Simulation summary

Compound & Symmetry & Functional & Result \\
\hline
LaCo$_{3}$Cr$_{4}$O$_{12}$ & Im$\bar{3}$ & r²SCAN+U & spacing between the uppermost valence band and the next one of like spin 0.00 eV \\
Ag2TiF8 & P-3m1 & DFT (r2SCAN) & spacing between the uppermost valence band and the next one of like spin 0.00 eV \\
Ba3MnTa2O9 & P-3m1 & r²SCAN+U & spacing between the uppermost valence band and the next one of like spin 0.00 eV \\
K$_{3}$Ce$_{3}$HfS$_{8}$ & R$\bar{3}$m & r²SCAN+rVV10 & spacing between the uppermost valence band and the next one of like spin 0.00 eV; absolute energy difference between the majority- and minority-spin VBMs 0.03 eV \\
Ba$_{2}$VSi$_{2}$O$_{8}$ & P4bm & r²SCAN+U & spacing between the uppermost valence band and the next one of like spin 1.61 eV \\
Yb$_{3}$AuO$_{6}$ & P$\bar{1}$ & DFT (r2SCAN) & spacing between the uppermost valence band and the next one of like spin 0.00 eV \\
Mg$_{2}$MnI$_{6}$ & P$\bar{3}$1m & r²SCAN+U+rVV10 & spacing between the uppermost valence band and the next one of like spin 0.00 eV \\
Rb$_{3}$Ce$_{2}$TbS$_{6}$ & C2/m & r²SCAN+rVV10 & spacing between the uppermost valence band and the next one of like spin 0.00 eV; absolute energy difference between the majority- and minority-spin VBMs 2.03 eV \\